Calculated properties

Q: What does HSE06 ΔSCF on r2SCAN+rVV10 geometries give for a C atom (bonded to 3 H and C; one of 2 alike) of intact adsorbed acetylacetone (enol) on bare zinc-blende ZnS(110) (surface concentration Γ = 0.82 nm⁻²) (remark: not checked against measurements)?
A: The carbon 1s core-level shift relative to C bonded to 3 H and C in acetylacetone vapour, averaged over 2 such atoms is 0.13 eV.

Q: What does PBEsol ΔSCF on r2SCAN+rVV10 geometries give for a C atom (in C6H16NSi; bonded to 3 H and C; one of 4 alike) of reacted SiH3(NiPr2) (split into C6H16NSi (on O) and H (on Mo)) on Mo(110), with half a layer of O in threefold hollows (2×1) (coverage 0.89 per nm²) (remark: not checked against measurements; other products may be lower; the hole is probably overscreened in this small cell)?
A: The vacuum-referenced C 1s binding-energy shift (work function of the adsorbate-free surface added) vs. gas-phase SiH3(NiPr2) (C bonded to 3 H and C) is 0.10 eV.

Q: What does r2SCAN ΔSCF on r2SCAN+rVV10 geometries give for a C atom (in C6H18N3Zr; bonded to 3 H and N; one of 6 alike) of the adsorbed product of the step O-H* + Zr(NMe2)4 → O-Zr(NMe2)3* + HNMe2 on hydroxylated monoclinic HfO2(-111), with 2.3 terminal OH, 2.3 bridging OH and 2.3 H2O per nm² (coverage 0.76 per nm²) (remark: not checked against measurements; the product may have lower forms)?
A: The C 1s BE shift relative to the average over 8 C atoms with 3 H and one N neighbor in free Zr(NMe2)4 molecules is -0.44 eV, the initial-state part of the C 1s shift (relative to C bonded to 3 H and N in gaseous Zr(NMe2)4, a mean over 8 such atoms) is 0.44 eV and the final-state (screening) component of the C 1s core-level shift relative to C bonded to 3 H and one N neighbour in gaseous tetrakis(dimethylamido)zirconium, averaged over 8 such atoms is -0.88 eV.

Q: What does r2SCAN ΔSCF on r2SCAN+rVV10 geometries give for a C atom (in C8H23HfN4; bonded to 3 H and N; C-N 1.47 Å; one of 2 alike) of the adsorbed product of the step O-Hf(NEtMe)3* + Me2NNH2 → O-Hf(NEtMe)2(NHNMe2)* + HNEtMe (earlier: Hf(NEtMe)4 binds at O-H and loses NEtMe as HNEtMe) on OH-terminated α-cristobalite SiO2(101) bearing 4.9 single Si–OH groups per square nanometer (surface concentration Γ = 0.61 nm⁻²) (remark: not checked against measurements; the product may have lower forms)?
A: The core-level C 1s binding-energy shift (relative to C bonded to 3 H and N in gaseous Me2NNH2, a mean over 2 such atoms) is -0.15 eV, the initial-state part of the C 1s shift (relative to C bonded to 3 H and N in gaseous Me2NNH2, a mean over 2 such atoms) is 0.77 eV and the final-state (screening) part of the C 1s shift (relative to C bonded to 3 H and N in gaseous Me2NNH2, a mean over 2 such atoms) is -0.92 eV.

Task: estimate the r2SCAN ΔSCF result for an Al substitutional complexed with a S substitutional in carbon (C) (space group Fd-3m, No. 227) (charge -1, atom: C with 3 C at 1.51 Å and 1 Al at 1.74 Å, 1.7 Å from the defect) (remark: such values missed their lab check; one k-point can split like atoms by about 0.3 eV).
Answer: ΔEB(C 1s) relative to the perfect crystal -2.97 eV, initial-state component of the carbon 1s XPS chemical shift, referenced to the defect-free host -3.03 eV and final-state contribution to the C 1s core-level shift relative to the perfect crystal 0.06 eV

Task: estimate the HSE06 ΔSCF on r2SCAN+rVV10 geometries result for a C atom (in C2H6N; bonded to 3 H and N; one of 2 alike) of reacted Ti(NMe2)4 (split into C6H18FN3Ti (with F from the slab, with no bond to the surface) and C2H6N (on Si)) on fluorine-passivated Si(100)-2×1 surface with a single F on every dimer atom (surface concentration Γ = 0.85 nm⁻²) (remark: not checked against measurements; other products may be lower).
Answer: core-level C 1s binding-energy shift relative to C bonded to 3 H and N in gaseous Ti(NMe2)4, a mean over 8 such atoms 0.37 eV

Task: estimate the RPBE ΔSCF on r2SCAN+rVV10 geometries result for a C atom (in CO; bonded to O, and to Al of the surface) of the adsorbed product of the step CCTBA → CO* + C11H10Co2O5* (CCTBA dissociates at its Co-C bond) on clean Al(111) surface (surface concentration Γ = 0.91 nm⁻²) (remark: not checked against measurements; the product may have lower forms).
Answer: core-level C 1s binding-energy shift (relative to C bonded to O and Co in gaseous CCTBA, a mean over 6 such atoms, after adding the adsorbate-free surface's work function) -3.37 eV

Task: estimate the PBEsol ΔSCF on r2SCAN+rVV10 geometries result for a C atom (bonded to 3 H and Si; one of 3 alike) of intact adsorbed SiMe3(OMe) on am-Al2O3 with a surface OH concentration of 7.2 per nm² (surface concentration Γ = 0.90 nm⁻²) (remark: not checked against measurements; one small patch, and a learned potential made the glass; the surface is metastable, as it has a lower form).
Answer: carbon 1s core-level binding-energy shift relative to C bonded to 3 H and Si in gaseous Si(CH3)3OCH3 -0.03 eV

Q: What does PBEsol ΔSCF on r2SCAN+rVV10 geometries give for a C atom (in C6H18N3Ti; bonded to 3 H and C; one of 2 alike) of the adsorbed product of the step N-Ti(NEtMe)3* + NH3 → N-Ti(NH2)(NEtMe)2* + HNEtMe (earlier: Ti(NEtMe)4 binds at N-H and loses NEtMe as HNEtMe) on TiN(111) with a complete NH monolayer at the would-be N positions (surface concentration Γ = 1.08 nm⁻²) (remark: not checked against measurements; an idealized termination; the product may have lower forms; the hole is probably overscreened in this small cell; a charge-transfer final state, so the main line may lie higher)?
A: The core-level C 1s binding-energy shift (relative to C bonded to 3 H and C in gaseous Ti(NEtMe)4, after adding the adsorbate-free surface's work function) is -1.67 eV.

Q: What does PBEsol ΔSCF on r2SCAN+rVV10 geometries give for a C atom (bonded to 3 H and N; one of 4 alike) of intact adsorbed W(NtBu)2(NMe2)2 on clean Ir(111) surface (surface concentration Γ = 0.63 nm⁻²) (remark: not checked against measurements)?
A: The core-level C 1s binding-energy shift (relative to C bonded to 3 H and N in gaseous W(NtBu)2(NMe2)2, after adding the adsorbate-free surface's work function) is -0.35 eV.

Task: estimate the RPBE ΔSCF on r2SCAN+rVV10 geometries result for a C atom (in CH3; bonded to 3 H, and to 3 Cu of the surface) of the adsorbed product of the step NMe2* → NMe* + CH3* (earlier: NMe2 is adsorbed alone) on clean Cu(111) surface (surface concentration Γ = 1.14 nm⁻²) (remark: not checked against measurements; the product may have lower forms).
Answer: core-level C 1s binding-energy shift (relative to C bonded to 3 H and N in gaseous HNMe2, after adding the adsorbate-free surface's work function) -2.96 eV

Q: What does RPBE ΔSCF on r2SCAN+rVV10 geometries give for a C atom (in C12H9Co2O6; bonded to O and Co, and to O and Ru of the surface) of reacted dicobalt hexacarbonyl tert-butylacetylene (split into C12H9Co2O6 (on O and Ru) and H (on Ru)) on Ru(0001) surface with a 1/4 ML p(2×2) oxygen adlayer in hcp hollow sites (surface concentration Γ = 0.57 nm⁻²) (remark: not checked against measurements; other products may be lower)?
A: The core-level C 1s binding-energy shift (relative to C bonded to O and Co in gaseous CCTBA, a mean over 6 such atoms, after adding the adsorbate-free surface's work function) is -1.53 eV.

Task: estimate the PBEsol ΔSCF on r2SCAN+rVV10 geometries result for a C atom (bonded to H, O and 2 C) of intact adsorbed AlMe2(OiPr) on clean (10-10) surface of GaN (surface concentration Γ = 1.01 nm⁻²) (remark: not checked against measurements; at best metastable, as a reacted form is lower).
Answer: C 1s XPS chemical shift vs. C bonded to H, O and 2 C in gaseous dimethylaluminium isopropoxide -0.58 eV

Q: What does HSE06 ΔSCF give for a C atom (bonded to 3 Si at 1.78 to 1.80 Å; 3.3 Å from the defect's centre; 1.2 Å into the 4H-SiC from the interface) at interstitial C (charge 0; 1.1 Å into the amorphous SiO2 from the interface) in a stack of 4H-SiC(1-100) with an overlayer of SiO2 (remark: atoms' shifts narrowly missed their lab check; one small model of the interface)?
A: The C 1s binding energy minus its average over interior sites of the 4H-SiC without the defect is -1.77 eV.

Task: estimate the PBEsol ΔSCF on r2SCAN+rVV10 geometries result for a C atom (bonded to 3 H and N; one of 8 alike) of intact adsorbed Ta(NMe2)5 on bare C54-TiSi2(001) (coverage 0.64 per nm²) (remark: not checked against measurements; the thin slab distorts; the surface is metastable, as it has a lower form; at best metastable, as a reacted form is lower; the hole is probably overscreened in this small cell).
Answer: C 1s XPS chemical shift vs. C bonded to 3 H and N in gas-phase Ta[N(CH3)2]5 (adsorbate-free surface work function added) -1.10 eV

Q: What does HSE06 ΔSCF on r2SCAN+rVV10 geometries give for a C atom (in C2H5Zn; bonded to 2 H, C and Zn) of the adsorbed product of the step O-H* + ZnEt2 → O-ZnEt* + C2H6 on hydroxyl-terminated hexagonal La2O3(0001) with a surface OH density of 10.0 nm⁻² (surface concentration Γ = 0.83 nm⁻²) (remark: not checked against measurements; one of several forms of this termination; the surface is metastable, as it has a lower form; the product may have lower forms; a little less sure, as it converged slowly)?
A: The core-level C 1s binding-energy shift relative to C bonded to 2 H, C and Zn in gaseous ZnEt2 is -1.98 eV.

Q: What does r2SCAN ΔSCF on r2SCAN+rVV10 geometries give for a C atom (bonded to 3 H and Si; C-Si 1.88 Å) of intact adsorbed SiMe2(NMe2)2 on bare β-Ga2O3(010) (coverage 0.73 per nm²) (remark: not checked against measurements; the surface is metastable, as it has a lower form; at best metastable, as a reacted form is lower)?
A: The C 1s binding energy shift relative to C bonded to 3 H and one Si in gas-phase SiMe2(NMe2)2 is 1.51 eV, the initial-state C 1s binding-energy shift vs. C bound to 3 H and Si in gas-phase bis(dimethylamino)dimethylsilane is 2.37 eV and the core-hole screening component of the C 1s XPS chemical shift (relative to C with 3 H and one Si as bonded neighbors in SiMe2(NMe2)2 vapor) is -0.86 eV.

Q: What does r2SCAN ΔSCF give for a C substitutional on N complexed with a Ge substitutional on Al in 2H-aluminum nitride (charge -2, atom: C with 3 Al at 1.92 to 1.93 Å and 1 Ge at 1.96 Å, part of the defect) (remark: such values missed their lab check)?
A: The C 1s core-level shift with respect to C_N in the -1 charge state is 0.31 eV, the initial-state contribution to the C 1s core-level shift relative to substitutional C on the N site in charge state -1 is 0.54 eV and the final-state contribution to the C 1s core-level shift relative to C on the N site in charge state -1 is -0.23 eV.

Q: What does HSE06 ΔSCF on r2SCAN+rVV10 geometries give for a C atom (in C4H13N2OTi; bonded to 3 H and N; one of 4 alike) of the adsorbed product of the step O-Ti(NMe2)3* + H2O → O-Ti(NMe2)2(OH)* + HNMe2 (earlier: Ti(NMe2)4 binds at O-H and loses NMe2 as HNMe2) on am-InGaZnO4 with a surface OH concentration of 6.9 per nm² (surface concentration Γ = 0.86 nm⁻²) (remark: not checked against measurements; one small patch, and a learned potential made the glass; the surface is metastable, as it has a lower form; the product may have lower forms)?
A: The core-level C 1s binding-energy shift relative to C bonded to 3 H and N in gaseous Ti(NMe2)4, a mean over 8 such atoms is -0.30 eV.

Q: What does PBEsol ΔSCF on r2SCAN+rVV10 geometries give for a C atom (in CHO2; bonded to H and 2 O) of reacted HCOOH (split into CHO2 (on In) and H (on O)) on bare bixbyite In2O3(111) (coverage 0.56 per nm²) (remark: not checked against measurements; other products may be lower; less sure, as electrons probably drifted into a level that the hole pulls down)?
A: The ΔEb(C 1s) relative to the C site with bonds to H and 2 O in an isolated HCOOH molecule is -1.90 eV.

Q: What does PBEsol ΔSCF on r2SCAN+rVV10 geometries give for a C atom (in C7H12NZr; bonded to 3 H and N; one of 2 alike) of the adsorbed product of the step O-Zr(C5H5)(NMe2)2* → O-ZrH(C5H5)(NMe2)* + MeN=CH2 (earlier: ZrCp(NMe2)3 binds at O-H and loses NMe2 as HNMe2) on hydroxylated monoclinic ZrO2(-111), with 4.5 bridging OH per nm² (coverage 0.75 per nm²) (remark: not checked against measurements; the product may have lower forms)?
A: The shift in C 1s binding energy from that of C bonded to 3 H and N in tris(dimethylamido)cyclopentadienylzirconium vapour is -0.78 eV.

Task: estimate the r2SCAN ΔSCF on r2SCAN+rVV10 geometries result for a C atom (in C3H9Si; bonded to 3 H and Si; C-Si 1.86 Å; one of 2 alike) of reacted SiMe3Cl (split into C3H9Si (on O) and Cl (on Ti)) on bare r-TiO2(110) (rutile phase) (surface concentration Γ = 0.87 nm⁻²) (remark: not checked against measurements; other products may be lower).
Answer: C 1s binding energy minus that of C bonded to 3 H and one Si in Si(CH3)3Cl gas -1.02 eV, initial-state C 1s binding energy shift vs. C bonded to 3 H and Si in gas-phase SiMe3Cl 0.16 eV and final-state (screening) part of the C 1s shift relative to C bonded to 3 H and Si in gaseous SiMe3Cl -1.18 eV

Q: What does RPBE ΔSCF on r2SCAN+rVV10 geometries give for a C atom (in CH3Ga; bonded to 3 H and Ga) of reacted GaMe3 (split into CH3Ga (on Ta) and 2 × CH3 (on Ta)) on clean Ta(110) surface (surface concentration Γ = 0.81 nm⁻²) (remark: not checked against measurements; other products may be lower; a charge-transfer final state, so the main line may lie higher)?
A: The EB(C 1s) + Φ(adsorbate-free surface) − EB(C 1s, C bonded to 3 H and Ga in gas-phase GaMe3) is -1.11 eV.

Q: What does r2SCAN ΔSCF on r2SCAN+rVV10 geometries give for a C atom (in C2H6N; bonded to 3 H and N; one of 2 alike) of the adsorbed product of the step SiMe3(NMe2) → SiMe3* + NMe2* on clean Au(111) surface (surface concentration Γ = 0.86 nm⁻²) (remark: not checked against measurements; the real surface's full reconstruction is left out; the product may have lower forms)?
A: The core-level C 1s binding-energy shift (relative to C bonded to 3 H and N in gaseous SiMe3(NMe2), after adding the adsorbate-free surface's work function) is -1.27 eV, the initial-state term of the carbon 1s core-level shift (CLS) after adding the adsorbate-free surface's work function, taking carbon bonded to 3 H and N in an isolated (CH₃)₃SiN(CH₃)₂ molecule as zero is 1.15 eV and the C 1s binding energy shift due to final-state screening (reference: carbon attached to 3 H and one N in an isolated SiMe3(NMe2) molecule, after addition of the work function of the surface without adsorbate) is -2.42 eV.